First-principles data

D03 GaFe3 (Fm-3m, no. 225), under 2 GPa pressure by PET-OMat-S (machine-learned potential) -> lowest optical phonon at the zone centre (negative if imaginary) 205.0 cm⁻¹
η-Mn3N2 (I4/mmm) by PBEsol -> net magnetic moment 0.00 μB/atom
TlPdMg4 (I422, no. 97) by HSE06 (remark: without LO-TO splitting) -> highest zone-center phonon frequency 253 cm-1
K2TeS3 (potassium thiotellurite) (Cc, no. 9) by PBEsol -> density 2.779 g/cm³, mean distance to the nearest neighbour 2.630 Å, lattice constant a 7.487 Å, lattice constant b 13.07 Å, lattice constant c 7.719 Å, β of the conventional cell 107.2 °
NbTa3CN3 (Pm, no. 6) by HSE06 -> theoretical band gap 0.00 eV
CoAuS2 (R-3m, no. 166) by r2SCAN -> volume 16.8 Å³/atom
La2TiNbGe2 (P-4m2) by HSE06 -> lowest optical phonon at the zone centre (negative if imaginary) 82.20 cm⁻¹
MoWSc2 (P4mm, no. 99) by PBEsol -> elastic constant C13 59.15 GPa, elastic constant C33 118.7 GPa, elastic constant C44 55.53 GPa, Drude plasma energy (mean over directions) 3.749 eV, Drude plasma energy (in the basal plane) 4.147 eV, Drude plasma energy (along c) 2.790 eV
Pt4Au (C2/m) by PBEsol -> volume 15.4 Å³/atom
InIrFeHf (F-43m, no. 216), (110) plane strained biaxially by +1.2% by PBEsol -> volume 15.9 Å³/atom
Sc2MgSi2 (P4/mbm) by HSE06 -> theoretical band gap 0.00 eV
Al2CuTi (P4mm, no. 99) by r2SCAN (remark: without LO-TO splitting) -> highest zone-center phonon frequency 332 cm-1